Simulation summary

DFT-r2SCAN run on Mg6CrNiO8 (space group P4/mmm), neutral Mg vacancy (site 2 of 3), 32-atom cell finished: mean outward relaxation of the nearest neighbours around the defect = 0.114 Å, largest displacement of a host atom = 0.144 Å
DFT-r2SCAN run on orthorhombic I4Li2Mg (space group Cmmm, #65), neutral I vacancy (5-fold site), supercell of 42 atoms finished: mean outward relaxation of the nearest neighbours around the defect = 0.011 Å, largest displacement of a host atom = 0.355 Å
DFT-r2SCAN run on trigonal Hf6NbSn2 (space group P31m, #157), neutral Hf vacancy (11-fold site), supercell of 27 atoms finished: mean outward relaxation of the nearest neighbours around the defect = -0.019 Å, largest displacement of a host atom = 0.073 Å
DFT-r2SCAN run on hexagonal Al5SnSr5 (space group P-6m2, #187), neutral Sr vacancy (16-fold site), supercell of 44 atoms finished: mean outward relaxation of the nearest neighbours around the defect = -0.034 Å, largest displacement of a host atom = 0.311 Å
DFT-r2SCAN run on tetragonal Au4Ca3Sr (space group P4/mmm, #123), neutral Ca antisite on the Au site, supercell of 32 atoms finished: mean outward relaxation of the nearest neighbours around the defect = -0.013 Å, largest displacement of a host atom = 0.321 Å
DFT-PBEsol run on tetragonal Bi2Mn2Ra (space group I4/mmm, #139), neutral Ra vacancy, supercell of 25 atoms finished: mean outward relaxation of the nearest neighbours around the defect = -0.036 Å, largest displacement of a host atom = 0.093 Å
DFT-r2SCAN run on triclinic AgCr3O8 (space group P-1, #2), neutral Cr vacancy (4-fold site), supercell of 36 atoms finished: mean outward relaxation of the nearest neighbours around the defect = 0.157 Å, largest displacement of a host atom = 1.143 Å
DFT-r2SCAN run on tetragonal LaRhSn5 (space group P4/mmm, #123), neutral Rh antisite on the La site, supercell of 28 atoms finished: mean outward relaxation of the nearest neighbours around the defect = -0.049 Å, largest displacement of a host atom = 0.191 Å
DFT-r2SCAN run on Nb3Ni2 (space group I4/mmm), neutral Nb vacancy (14-fold site), 25-atom cell finished: mean outward relaxation of the nearest neighbours around the defect = -0.022 Å, largest displacement of a host atom = 0.088 Å
r2SCAN+D3(BJ) run on VAl2Cl8 (space group C2/c), neutral Cl-on-V antisite, 44-atom cell finished: mean outward relaxation of the nearest neighbours around the defect = 0.353 Å, largest displacement of a host atom = 0.891 Å
DFT-PBEsol run on monoclinic Ag7SeTe3 (space group Cm, #8), neutral Ag vacancy (site 5 of 5), supercell of 33 atoms finished: mean outward relaxation of the nearest neighbours around the defect = -0.107 Å, largest displacement of a host atom = 0.660 Å
DFT-r2SCAN run on cubic BiF6Fr2Rb (space group Fm-3m, #225), neutral Rb antisite on the Fr site, supercell of 40 atoms (remark: doubtful: the cell's symmetry or starting geometry may have kept it from a lower structure) finished: mean outward relaxation of the nearest neighbours around the defect = -0.071 Å, largest displacement of a host atom = 0.071 Å
DFT-r2SCAN run on tetragonal BaCuN (space group P42/mmc, #131), neutral Cu vacancy, supercell of 24 atoms finished: mean outward relaxation of the nearest neighbours around the defect = 0.100 Å, largest displacement of a host atom = 0.100 Å
DFT-r2SCAN run on tetragonal Cu6MnSe8W (space group P-4m2, #115), neutral Se antisite on the Cu site (site 2 of 3), supercell of 32 atoms finished: mean outward relaxation of the nearest neighbours around the defect = 0.327 Å, largest displacement of a host atom = 0.453 Å
DFT-r2SCAN run on tetragonal As3AuNi4Y2 (space group P-4m2, #115), neutral Ni vacancy (site 2 of 3), supercell of 30 atoms finished: mean outward relaxation of the nearest neighbours around the defect = -0.007 Å, largest displacement of a host atom = 0.059 Å
DFT-r2SCAN run on TiMo5IrAg (space group Pmm2), neutral Ag vacancy, 32-atom cell finished: mean outward relaxation of the nearest neighbours around the defect = -0.105 Å, largest displacement of a host atom = 0.164 Å
DFT-r2SCAN run on Ba5Sr2Ca5 (space group C2/m), neutral Sr vacancy, 36-atom cell finished: mean outward relaxation of the nearest neighbours around the defect = -0.132 Å, largest displacement of a host atom = 1.439 Å
DFT-r2SCAN run on monoclinic Pb7Se5Te2 (space group C2/m, #12), neutral Se vacancy (site 3 of 3), supercell of 42 atoms finished: mean outward relaxation of the nearest neighbours around the defect = -0.119 Å, largest displacement of a host atom = 0.297 Å
DFT-r2SCAN run on Si5C7 (space group Pmm2), neutral Si vacancy (site 2 of 5), 48-atom cell (remark: doubtful: the result may have an error that comes from the set-up or the analysis) finished: mean outward relaxation of the nearest neighbours around the defect = 0.320 Å
DFT-r2SCAN run on Ba5Ga2Sb (space group Fmmm), neutral Ga vacancy (site 2 of 2), 32-atom cell finished: mean outward relaxation of the nearest neighbours around the defect = 0.265 Å, largest displacement of a host atom = 0.320 Å
DFT-PBEsol run on tetragonal CrPd9Ta2 (space group P4/mmm, #123), neutral Pd vacancy (site 2 of 4), supercell of 24 atoms finished: mean outward relaxation of the nearest neighbours around the defect = -0.032 Å, largest displacement of a host atom = 0.066 Å
r2SCAN+rVV10 run on WMoSSe3 (space group Pmm2), neutral S-on-Se antisite (site 2 of 3), 48-atom cell finished: mean outward relaxation of the nearest neighbours around the defect = -0.020 Å, largest displacement of a host atom = 0.031 Å
DFT-HSE06 run on orthorhombic Cd5S3Se2 (space group Imm2, #44), neutral S vacancy (site 2 of 2), supercell of 30 atoms finished: mean outward relaxation of the nearest neighbours around the defect = -0.243 Å, largest displacement of a host atom = 0.558 Å
DFT-r2SCAN run on hexagonal CHfRuW (space group P-6m2, #187), neutral C vacancy, supercell of 32 atoms finished: mean outward relaxation of the nearest neighbours around the defect = 0.034 Å, largest displacement of a host atom = 0.055 Å
DFT-r2SCAN run on orthorhombic AlMgO4Sc (space group Imma, #74), neutral Sc antisite on the Al site, supercell of 28 atoms finished: mean outward relaxation of the nearest neighbours around the defect = 0.160 Å, largest displacement of a host atom = 0.167 Å
DFT-r2SCAN run on tetragonal Al5NP4 (space group I-4, #82), neutral P antisite on the Al site (next to 4 P), supercell of 30 atoms finished: mean outward relaxation of the nearest neighbours around the defect = 0.003 Å, largest displacement of a host atom = 0.023 Å
r2SCAN+rVV10 run on W3MoS6Se2 (space group P-6m2), neutral W vacancy (next to 6 S), 36-atom cell finished: mean outward relaxation of the nearest neighbours around the defect = 0.022 Å, largest displacement of a host atom = 0.319 Å
DFT-r2SCAN run on tetragonal Ga5O8Zn (space group I-4m2, #119), neutral Ga vacancy (6-fold site), supercell of 28 atoms finished: mean outward relaxation of the nearest neighbours around the defect = 0.197 Å, largest displacement of a host atom = 0.246 Å
DFT-r2SCAN run on tetragonal AgBaPdSb2 (space group P4/nmm, #129), neutral Sb antisite on the Ag site, supercell of 30 atoms finished: mean outward relaxation of the nearest neighbours around the defect = 0.153 Å, largest displacement of a host atom = 0.165 Å
DFT-r2SCAN run on tetragonal Au4Mg2PdZn (space group P4/mmm, #123), neutral Zn antisite on the Mg site (next to 8 Au and 4 Zn), supercell of 32 atoms finished: mean outward relaxation of the nearest neighbours around the defect = -0.020 Å, largest displacement of a host atom = 0.035 Å
DFT-r2SCAN run on rhombohedral AsGa7P6 (space group R3, #146), neutral P vacancy (site 2 of 2), supercell of 28 atoms finished: mean outward relaxation of the nearest neighbours around the defect = -0.161 Å, largest displacement of a host atom = 0.634 Å
DFT-r2SCAN run on monoclinic C5Ta2WZr2 (space group Cm, #8), neutral Zr vacancy (site 1 of 2), supercell of 30 atoms finished: mean outward relaxation of the nearest neighbours around the defect = 0.063 Å, largest displacement of a host atom = 0.227 Å